Q: What does r2SCAN+SOC give for Sr(PF₆)F (P1̄)?
A: The spin splitting ΔEVB is 0.00 meV, the valence-band spin-splitting coefficient α is 0.00 eV Å, the CB spin splitting is 0.00 meV and the spin-splitting coefficient αCB is 0.00 eV Å.